* Ni2 Pr1 Si2 in I4/mmm, no. 139: RPBE+U (remark: doubtful: the cell isn't fully relaxed) magnetic moment 0.44 μB/atom
* Co1 Rh1 Ru2 in Pmm2, no. 25, +2% isotropic strain within the (001) plane: PBEsol magnetic moment 0.00 μB/atom
* zincochromite (zinc chromite), +1.2% isotropic strain within the (001) plane: optB86b-vdW+U (remark: not the ground state) magnetic moment 0.86 μB/atom
* Ca2 Co7 P4 in Pmn2_1, no. 31: PBE magnetic moment 0.08 μB/atom
* Ru1 Si1 V1 in P-62m, no. 189: PBE magnetic moment 0.25 μB/atom
* As1 Mn3 Ni3 P2 in P-6, no. 174: PBEsol magnetic moment 0.76 μB/atom
* B6 Mn8 Sr3 in Fmmm, no. 69: PBE magnetic moment 0.96 μB/atom
* Mn1 Re1 Sb2 Yb1 in P3m1, no. 156, ε_[0001] = +1.5%, uniaxial: PBE (remark: 4f moments left out) magnetic moment 0.46 μB/atom
* CsNaMnF6 in F-43m: r2SCAN magnetic moment 0.33 μB/atom
* CaV2P4O14 in P-1: PBE+U magnetic moment 0.19 μB/atom
* Cs3CoGe2O7 in C2/c: r2SCAN magnetic moment 0.31 μB/atom
* VNiB2 in Pnma: PBE magnetic moment 0.00 μB/atom